the surface reaction CH3C(CH2)(O)C(CH2)CH2_ads → CH3C(CH2)(O)C(CH)CH2_ads + H_ads on single-crystal Ru(10-11) was studied in RPBE//rev-vdW-DF2 (remark: not checked against measurements), where its surface reaction energy ΔE, each adsorbate in its own cell equals -0.24 eV.
Within r2SCAN+rVV10//rev-vdW-DF2, the surface reaction CH3C(CH3)OH_ads → CH3C(CH2)OH_ads + H_ads on single-crystal Mo(110) (remark: not checked against measurements) is found to have a surface reaction energy ΔE, each adsorbate in its own cell of -0.94 eV.